When perovskite SrZrO₃ with 4 Zr replaced by Hf in a supercell of 8 formula units (stress-free crystal modeled by one SQS with P1̄ symmetry, pseudocubic lattice constants a ≤ b ≤ c) is calculated with PBEsol on r²SCAN+rVV10 geometries (remark: not checked against measurements), the mean Hf Born charge Z* parallel to a is 5.79 e, the average Born effective charge of Hf along the b axis is 5.78 e, the average Born effective charge of Hf along the c axis is 5.78 e, the mean O Born charge Z* parallel to a is -2.77 e, the average Born effective charge of O along the b axis is -2.78 e and the average Born effective charge of O along the c axis is -2.78 e.